Computed values

PBE+D3(BJ) predicts that a Zr_i^0 center in ordered ZrS1.5Se0.5 [P3m1] (24-atom cell, from the pure elements) has a defect formation energy of -4.38 eV. DFT (r2SCAN) predicts that ordered InAl0.25Ga0.75O3 [R3] (remark: doubtful: it includes the strain energy of another functional's geometry) has an energy of formation of -2.07 eV per atom. DFT-PBE predicts that MoPt2-type Pt2W has a density of states within about 0.4 eV of the Fermi level of 0.518 states/eV per atom. DFT-PBE gives the (100) surface of TiO2(B) [C2/m] (17.6 Å film) a surface energy of 0.73 J/m². In the lab, TiO2 (rutile, P42/mnm) shows a mean surface energy of 2.2 J/m² (calorimetry). DFT (r2SCAN) predicts that a Zr4CP4(100) slab [I4/mmm] (6.9 Å film) (remark: doubtful: it includes the strain energy of another functional's geometry) has a surface energy of 0.86 J/m². DFT-PBEsol predicts that the (010) surface of VGeO4 [Cmmm] (12.9 Å film) has a surface energy of 0.60 J/m². WC gives the (010) surface of GaAl2P3 [Imm2] (17.4 Å film) (remark: doubtful: it includes the strain energy of another functional's geometry) a surface energy of 1.02 J/m². RPBE predicts that a V_F^0 center (next to 2 Co and 1 Fe) in CoFeF4 [Cmmm] (24-atom cell) (remark: doubtful: the moment doesn't fit the electron count, so bands are partly filled on this k-mesh) has a net spin moment of the cell of 5.607 μB and a largest spin moment on one atom of 3.731 μB. DFT (LDA) gives an O_i^0 center in MoTaSe3Te [P3m1] (24-atom cell) (remark: doubtful: the average over energy may be far from the value at the Fermi level itself, and can even change the other way) a density of states within about 0.4 eV of the Fermi level of 0.437 states/eV per atom. MS2 gives a V_Si^0 center (site 3 of 3) in TaSi3C4 [Cm] (24-atom cell) (remark: doubtful: a label or description may not fit the structure that was computed) a density of states within about 0.4 eV of the Fermi level of 0.251 states/eV per atom. PBE0@PBE gives a sheet of BiSbSeTe2 [R3m] (2 layers) (remark: doubtful) an electron affinity of 4.07 eV. PBE+D4 predicts that a Sb_Se center (site 3 of 4) in ordered In0.25Ga0.75Se [P3m1] (under -1% of biaxial strain in the (0001) plane, 6.25% Sb) (remark: doubtful: the moment doesn't fit the electron count, so bands are partly filled on this k-mesh) has a net spin moment of the cell of 0.556 μB and a largest spin moment on one atom of 0.322 μB. PBE+D3(BJ) gives a Ta_Mo^0 center in TaMoS2Se2 [P-6m2] (24-atom cell, from the pure elements) a defect formation energy of -0.19 eV. BLYP predicts that the (001) surface of AlW2 [Fmmm] (13.1 Å film) has a density of states within about 0.2 eV of the Fermi level of 0.843 states/eV per atom. DFT-PBEsol gives the (11-20) surface of NiAs-type ZrTe [P63/mmc] (5.5 Å film) a mean distance to the nearest neighbour of 2.818 Å, a distance between the film's outermost nuclei of 4.124 Å and a shortest distance between two atoms of 2.748 Å. DFT (r2SCAN) predicts that a C_O center (4-fold site) in Nb4KO5F [P4/mmm] (1 in 15) has a density of states within about 0.4 eV of the Fermi level of 0.292 states/eV per atom.